[r2SCAN+rVV10] alpha-As2Te3 (C2/m, No. 12), aluminum interstitial (remark: this charge state isn't settled): nearest-neighbour Al–As distance, charge state +3 = 2.66 Å, nearest-neighbour Al–Te distance, charge state +2 = 2.69 Å, nearest-neighbour Al–Te distance, charge state +1 = 2.67 Å